At the TPSS level, CdSnSi2O6 (space group No. 15) (biaxial ε_∥ = +2.4%, (001) plane) shows a conduction-band effective mass of 1.65 m_e.